Computed values

[B2GP-PLYP-D3(BJ)//ωB97X-D3(BJ)] the gas-phase dissociative electron attachment e⁻ + PdMe2 → PdMe + CH3⁻ (remark: not checked against measurements): 0 K thermochemical limit for the reaction = 2.31 eV
[PBE0-D3(BJ)//ωB97X-D3(BJ)] gas-phase dissociative ionization e⁻ + AlMe(dmae) → AlMe + dmae⁺ (rearranged) + 2 e⁻, dmae: 2-dimethylaminoethoxo (remark: not checked against measurements): 0 K thermochemical limit for the reaction = 9.01 eV
[PBE0-D3(BJ)//ωB97X-D3(BJ)] the gas-phase ion-pair formation e⁻ + Si2H5(NiPr2) → NiPr2⁺ (rearranged) + Si2H5⁻ + e⁻, parent molecule: (diisopropylamino)disilane (remark: not checked against measurements): 0 K thermochemical limit for the reaction = 6.86 eV
[PBE0-D3(BJ)//ωB97X-D3(BJ)] reaction SiFI₂(g) + e⁻ → SiI₂⁺(g) + F(g) + 2e⁻ (remark: not checked against measurements): 0 K thermochemical limit for the reaction = 13.25 eV
[B2GP-PLYP-D3(BJ)//ωB97X-D3(BJ)] gas-phase ion-pair formation e⁻ + GaCl(NMe3) → Ga(NMe3)⁺ + Cl⁻ + e⁻ (remark: not checked against measurements): 0 K thermochemical limit for the reaction = 5.95 eV
[PBE0-D3(BJ)//ωB97X-D3(BJ)] the gas-phase dissociative ionization e⁻ + YCl3(OMe2) → YCl2(OMe2)⁺ + Cl + 2 e⁻ (remark: not checked against measurements): 0 K thermochemical limit for the reaction = 10.98 eV
[PBE0-D3(BJ)//ωB97X-D3(BJ)] reaction InHCl₂(g) + e⁻ → InCl₂⁺(g) + H(g) + 2e⁻ (remark: not checked against measurements): 0 K thermochemical limit for the reaction = 10.85 eV
[CCSD(T)//ωB97X-D3(BJ)] gas-phase dissociative ionization e⁻ + Se(OH)(OMe) → Se(OH) + OCH3⁺ (rearranged) + 2 e⁻ (remark: not checked against measurements): 0 K thermochemical limit for the reaction = 9.64 eV
[ωB97M-V//ωB97X-D3(BJ)] dissociative electron ionisation of isolated WOCl₄(AsH₃) (products: WOCl₄, AsH₃⁺, 2 e⁻) (remark: not checked against measurements): 0 K thermochemical limit for the reaction = 10.04 eV
[r2SCAN-D4//ωB97X-D3(BJ)] the gas-phase dissociative ionization e⁻ + Cu(CO)3 → Cu(CO)2⁺ + CO + 2 e⁻ (remark: not checked against measurements): 0 K thermochemical limit for the reaction = 7.86 eV
[PBE0-D3(BJ)//ωB97X-D3(BJ)] the gas-phase ion-pair formation e⁻ + SnF2I → SnF2⁺ + I⁻ + e⁻ (remark: not checked against measurements): 0 K thermochemical limit for the reaction = 8.65 eV
[B2GP-PLYP-D3(BJ)//ωB97X-D3(BJ)] the gas-phase dissociative electron attachment e⁻ + Fe(C4H6)(CO)2 → Fe(C4H6)(CO)⁻ + CO, ligand: butadiene (remark: not checked against measurements; a ground state's spin is unsure; spin-contaminated): 0 K thermochemical limit for the reaction = 0.99 eV
[ωB97M-V//ωB97X-D3(BJ)] the gas-phase ion-pair formation e⁻ + iBu → Me2C=CH2⁺ + H⁻ + e⁻, parent molecule: isobutyl radical (remark: not checked against measurements): 0 K thermochemical limit for the reaction = 9.41 eV
[r2SCAN-D4//ωB97X-D3(BJ)] electron-induced dipolar dissociation of gaseous RuO₂H into H⁻ and RuO₂⁺ (remark: not checked against measurements): 0 K thermochemical limit for the reaction = 11.93 eV
[ωB97M-V//ωB97X-D3(BJ)] gas-phase dissociative electron attachment e⁻ + Rh(acac)2 → Rh(acac) + acac⁻, acac: acetylacetonato (remark: not checked against measurements; a ground state's spin is unsure; spin-contaminated): 0 K thermochemical limit for the reaction = 1.23 eV
[r2SCAN-D4//ωB97X-D3(BJ)] electron-induced dipolar dissociation of gaseous TaO(NH₂)₂ into O⁻ and Ta(NH₂)₂⁺ (remark: not checked against measurements; a ground state's spin is unsure): 0 K thermochemical limit for the reaction = 13.22 eV
[ωB97M-V//ωB97X-D3(BJ)] gas-phase dissociative ionization e⁻ + MoCpBr → MoCp⁺ + Br + 2 e⁻ (remark: not checked against measurements): 0 K thermochemical limit for the reaction = 10.36 eV
[B2GP-PLYP-D3(BJ)//ωB97X-D3(BJ)] the gas-phase dissociative electron attachment e⁻ + Mo(NtBu)2Me2 → Mo(NtBu)2Me + CH3⁻ (remark: not checked against measurements): 0 K thermochemical limit for the reaction = 3.12 eV
[B2GP-PLYP-D3(BJ)//ωB97X-D3(BJ)] the gas-phase dissociative electron attachment e⁻ + Hf(NMe2)(OH)2 → Hf(NMe2)(OH)⁻ + OH (remark: not checked against measurements): 0 K thermochemical limit for the reaction = 5.42 eV
[B2GP-PLYP-D3(BJ)//ωB97X-D3(BJ)] gas-phase dissociative electron attachment e⁻ + SnHMe2 → SnHMe + CH3⁻ (remark: not checked against measurements): 0 K thermochemical limit for the reaction = 1.69 eV
[ωB97M-V//ωB97X-D3(BJ)] gas-phase dissociative ionization e⁻ + SnMeCl3 → SnMeCl2⁺ + Cl + 2 e⁻ (remark: not checked against measurements): 0 K thermochemical limit for the reaction = 11.57 eV
[CCSD(T)//ωB97X-D3(BJ)] ionizing electron–molecule collision e + Au(OH) → OH + Au⁺ + 2e in the gas phase (remark: not checked against measurements): 0 K thermochemical limit for the reaction = 11.53 eV
[CCSD(T)//ωB97X-D3(BJ)] gas-phase dissociative ionization e⁻ + MnMe(CO)2 → Mn(CO)2⁺ + CH3 + 2 e⁻ (remark: not checked against measurements): 0 K thermochemical limit for the reaction = 8.76 eV
[PBE0-D3(BJ)//ωB97X-D3(BJ)] gas-phase dissociative electron attachment e⁻ + GeCl2(PMe3) → GeCl(PMe3)⁻ + Cl (remark: not checked against measurements): 0 K thermochemical limit for the reaction = 3.50 eV
[ωB97M-V//ωB97X-D3(BJ)] gas-phase dissociative ionization e⁻ + Si(nBu)Cl3 → Si(nBu)Cl2 + Cl⁺ + 2 e⁻ (remark: not checked against measurements): 0 K thermochemical limit for the reaction = 17.87 eV
[r2SCAN-D4//ωB97X-D3(BJ)] gas-phase dissociative electron attachment e⁻ + Mo(NMe2)3 → Mo(NMe2)2⁻ + NMe2 (remark: not checked against measurements): 0 K thermochemical limit for the reaction = 2.70 eV
[CCSD(T)//ωB97X-D3(BJ)] electron-induced loss of a singly charged chlorine cation from gas-phase BCl₃ leaving neutral BCl₂ and 2 free electrons (remark: not checked against measurements): 0 K thermochemical limit for the reaction = 17.94 eV
[B2GP-PLYP-D3(BJ)//ωB97X-D3(BJ)] MnF⁻ formation by electron attachment to gas-phase MnF₂ with loss of a neutral fluorine atom (remark: not checked against measurements): 0 K thermochemical limit for the reaction = 4.36 eV
[PBE0-D3(BJ)//ωB97X-D3(BJ)] electron-induced dipolar dissociation of gaseous NbF₂Cl₃ into F⁻ and NbFCl₃⁺ (remark: not checked against measurements): 0 K thermochemical limit for the reaction = 9.28 eV
[PBE0-D3(BJ)//ωB97X-D3(BJ)] gas-phase dissociative electron attachment e⁻ + CoCp(CO)(N2) → Co(CO)(N2)⁻ + Cp (remark: not checked against measurements; the double hybrid and the other functionals disagree; a ground state's spin is unsure): 0 K thermochemical limit for the reaction = 2.24 eV
[ωB97M-V//ωB97X-D3(BJ)] gas-phase dissociative electron attachment e⁻ + InH2(OiPr) → InH(OiPr) + H⁻ (remark: not checked against measurements): 0 K thermochemical limit for the reaction = 2.20 eV
[CCSD(T)//ωB97X-D3(BJ)] electron-induced breakup of a free As(SiH₃) molecule into atomic arsenic, the SiH₃⁺ cation and 2 outgoing electrons (remark: not checked against measurements): 0 K thermochemical limit for the reaction = 10.40 eV